Calculated properties

Compound, Symmetry, Theory, Remark, Result
AgNi(SO4)2, #2, r²SCAN+U, -, E_f -1.32 eV/atom
LiOsB, #70, DFT-r2SCAN, -, bulk modulus B 168 GPa
BiTeBrO2(TeO3), #8, r²SCAN+rVV10, -, E_f -1.12 eV/atom
NaBiSnS4, #62, DFT-r2SCAN, -, volume per atom 23.5 Å³ per atom
Ba3Th2O7, #139, DFT-HSE06, -, computed energy band gap 4.48 eV
Y4Zr3O12, #2, DFT-r2SCAN, -, ρ_calc 5.41 g/cm^3; cohesive energy 7.40 eV/atom
LiNbO3-type FeInO3, R3c, DFT-r2SCAN, -, max. atomic moment 3.79 μB; magnetisation μ0M 0.00 T; magnetic energy difference ΔE = E_other − EFM (lowest-energy other order) -223 meV per magnetic atom
Cs2PbF6, #186, DFT-r2SCAN, -, formation energy with respect to competing phases 13 meV per atom
Os2BeSi, #225, DFT-PBE, -, E_f -0.28 eV/atom
LaRe2B2, #70, DFT-r2SCAN, -, net spin moment 0.00 μ_B/atom
Cs7Co7O16, #81, r²SCAN+U, -, max. atomic moment 2.80 μB; magnetisation μ0M 0.16 T; magnetic energy difference ΔE = E_other − EFM (lowest-energy other order) -338 meV per magnetic atom
Na2Ni3O5, #12, r²SCAN+U, the magnetic order is undecided, max. atomic moment 1.42 μB; magnetisation μ0M 0.24 T; Fermi-level spin polarization magnitude 100 %; magnetic energy difference ΔE = E_other − EFM (lowest-energy other order) -30 meV per magnetic atom